Simulation summary

According to r2SCAN meta-GGA, Sc2Se [Cmcm, #63] has a plasma energy ħω_p of 2.4 eV, a Fermi velocity v_F (rms) of 0.27 ×10⁶ m/s, a ħω_ln of 18 meV, an Allen–Dynes root-mean-square phonon frequency ω_2 of 20 meV, an electron-phonon coupling constant λ times mean square phonon energy of 120 meV² and a phonon energy at 50% of the integrated e-ph coupling strength λ of 19 meV.
At the r2SCAN meta-GGA level, B33 PtHf [Cmcm, #63] shows a plasma energy ħω_p of 4.1 eV, a Fermi velocity v_F (rms) of 0.55 ×10⁶ m/s, a total DOS at the Fermi level (both spins) of 0.39 per eV per atom, an electron-phonon coupling strength of 0.28, a transport EPC parameter of 0.28 and a phonon energy at which the cumulative transport electron-phonon coupling reaches half its total of 11 meV.